With r2SCAN+U+rVV10, we obtain for CsMgCrCl6 [P312] a valence band edge splitting ΔE_v between spin channels of 0.36 eV and a CBM offset between the two spin channels of 1.29 eV.
Calculations on Sr2NpTiO6 [No. 12] with DFT-r2SCAN yield a magnitude of the spin contribution to the neptunium magnetic moment in the presence of SOC of 2.38 μ_B.
With r2SCAN+rVV10, we obtain for Li3ErY2Te6 [No. 12] an electron mass parallel to the a-axis of 0.37 mₑ, an electron effective mass m_e* along the b direction of 0.37 mₑ and a m_e* (⊥ ab) of 0.50 mₑ.
With r2SCAN+rVV10, we obtain for Fr2KInBr6 [No. 225] an EFG V_zz (Fr) of 0.00 ×10²¹ V/m², an EFG V_zz (K) of 0.00 ×10²¹ V/m², an EFG V_zz (In) of 0.00 ×10²¹ V/m², an EFG V_zz (Br) of 23.3 ×10²¹ V/m², a quadrupole asymmetry parameter for bromine of 0.00 and a modulus of the bromine nuclear quadrupole coupling e²Qq/h of 174 MHz.
With DFT-r2SCAN, we obtain for ScHfB4 [No. 71] an unscreened Drude plasma frequency ħω_p of 5.44 eV, a minimum Drude plasma frequency over polarization directions of 5.25 eV, an energy of the lowest plasmon mode of 1.44 eV, a transparency bandwidth above the plasmon resonance of 0.00 eV, a solar absorptivity of the opaque material of 50 % and a visible light transmittance of a 10 nm film of 32 %.
With DFT-r2SCAN, we obtain for LaCu2Zn5 [No. 71] an atomic volume of 17 Å³/atom.
With r2SCAN+U, we obtain for cupric chromite [No. 141] an average Bader volume per Cu atom of 10.9 Å^3, an average Bader volume per Cr atom of 7.5 Å^3 and an average Bader volume per O atom of 11.3 Å^3.
Calculations on KLiAg2Cl4 [I222] with r2SCAN+rVV10 yield a ΔH_f of -1.4 eV/atom.
Calculations on Fe2Co2Ni3 [C2/m] with DFT-r2SCAN yield a resistivity × MFP, worst axis of 9.95 ×10⁻¹⁶ Ω m² and a spin polarisation of the current of 81 %.
Calculations on Sr2Rh4ZnGe3 [No. 115] with DFT-r2SCAN yield a bare plasma frequency ω_pl of 3.88 eV, a Fermi-surface rms average of v_F of 5.22 ×10⁵ m/s, a product of resistivity and mean free path of 17.4 ×10⁻¹⁶ Ω m², a lowest plasma frequency ω_p of 3.05 eV, a ħω_p (max) of 4.23 eV and a product of bulk resistivity and mean free path (ρ_0λ) along the optimal axis of 14.5 ×10⁻¹⁶ Ω m².
With DFT-r2SCAN, we obtain for ScV2Ru3 [No. 123] a calculated E_gap of 0.0 eV.
Calculations on Hf2ON2 [No. 1] with DFT-r2SCAN yield a conduction-band effective mass of 0.68 mₑ.